Simulation summary

compound, space group, system, functional, remark, net magnetic moment [μB/atom], experiment
C12H10CuN12, P-1, -, PBE0-1/3, -, 0.03, -
Hf₂VSe₃Te₃, P3m1, -, r2SCAN+rVV10, -, 0.14, -
Fe₃Sn₂Ge, P6/mmm, ++− spin pattern, mTASK, doubtful, 0.43, -
Pt₃Ni₂Al, Cmmm, -, vdW-DF-cx, -, 0.19, -
CrHfCN, P21/c, -, AM05, -, 0.61, -
UAu₂, P6/mmm, -, LDA, not the ground state, 0.67, -
Fe₃CoNi₈, Cmmm, -, r2SCAN+rVV10, -, 1.38, -
Ni2CoAl3, P3m1, -, HSE03, -, 0.37, -
Mn4C2PSe, P-6m2, -, HSE06, -, 1.86, -
CrSn, P2₁3, -, PBEsol, not the ground state, 0.86, -
ZrMnGe, P-62m, spins 120° order, PBEsol, -, 0.00, -
V₃NbFe₂, P4/mmm, -, PBEsol, -, 0.19, -
Mn2Fe3Co2Pt, C2/m, +3.6% uniaxial strain along [001], PBEsol, -, 2.21, -
MnFe2Ni2Ir7, Cmm2, -, PBEsol, -, 0.57, -
VMnAl2, P4/mmm, "+3% biaxial strain in the (001) plane, other dimensions held", PBEsol+SOC, -, 0.57, -
IrNiPd₄, Amm2, "(001) biaxial strain, ε∥ = +1.5%, ε⊥ = 0", r2SCAN, -, 0.51, -
Hf₄Fe₃Co, Pmmm, -, r2SCAN, -, 0.18, -
Fe₂N, P-3m1, -, LDA, -, 1.03, "Fe2N (ζ, Pbcn): saturation moment per atom = 0.033 μB"
PtCuNi, P3m1, -, N12, doubtful, 0.13, -
LaVMnP2, I-4m2, on the lattice of SrVMnP2, HSE06, doubtful, 0.32, -
FePt3Ni2, P-1, P-1 order, r2SCAN, -, 0.99, -
Fe₅Si, P-3m1, (0001) plane strained biaxially by -1%, PBEsol, -, 1.55, -
IrMn, P4/mmm, "+1.5% biaxial strain in the (001) plane, other dimensions held", PBEsol+SOC, -, 0.00, -
Nd₂MnReSn₂, P-4m2, -, MVS, doubtful, 1.65, -